Calculated properties

With HSE, we obtain for neutral V_O in CsAlO2 (Fd-3m) a change of the net moment by a vacancy of 0.00 μB.
With r²SCAN, we obtain for neutral V_O in YAG (Y3Al5O12) (Ia-3d) a change of the net moment by a vacancy of 0.00 μB.
Calculations on neutral V_Y in YAg4Al2 (I4/mmm) with r²SCAN yield a change of the net moment by a vacancy of 0.00 μB.
With r2SCAN+U, we obtain for neutral V_O in Zn2NiTeO6 (C2/c) a change of the net moment by a vacancy of 0.00 μB.
With r²SCAN, we obtain for a neutral O vacancy in Ba3Sc2O5Te (P4/mmm) a change of the net moment by a vacancy of 0.00 μB.
With r²SCAN, we obtain for neutral V_C in Hf2TaC3 (C2/m) a change of the net moment by a vacancy of 0.00 μB.
Calculations on neutral V_S in defect chalcopyrite CdAl2S4 (I-4) with HSE yield a change of the net moment by a vacancy of 0.00 μB.
With r²SCAN, we obtain for neutral V_N in Ga3AlN4 (P-4m2) a change of the net moment by a vacancy of 1 μB.
With HSE, we obtain for neutral V_O in HfGeO4 (I4_1/amd) a change of the net moment by a vacancy of 0.00 μB.
With r²SCAN, we obtain for neutral V_Pt in CePtSi2 (Cmcm) a change of the net moment by a vacancy of 0.03 μB.
With r²SCAN, we obtain for a neutral V vacancy in V6IrGa (Pm-3) a change of the net moment by a vacancy of 1.02 μB.
Calculations on neutral V_Se in Tl3ErSe3 (P2_1/m) with r²SCAN (remark: 4f moments left out) yield a change of the net moment by a vacancy of 0.00 μB.
With r2SCANh, we obtain for neutral V_S in KIrS2 (R-3m) a change of the net moment by a vacancy of 0.00 μB.
With r²SCAN, we obtain for neutral V_O in Hf2TiO6 (Pbcn) a change of the net moment by a vacancy of 0.00 μB.
With r²SCAN, we obtain for neutral V_N in MgTiN2 (Pnma) a change of the net moment by a vacancy of 0.00 μB.
Calculations on neutral V_S in Li2Pb2S3 (R-3m) with r2SCAN+rVV10 yield a change of the net moment by a vacancy of 0.00 μB.